Simulation summary

Within PBEsol, Cd₃ZnTe₃Se [Cm, No. 8] is found to have an avg. distance from Te to its 4 NNs of 2.752 Å and an avg. distance from Se to its 4 NNs of 2.604 Å.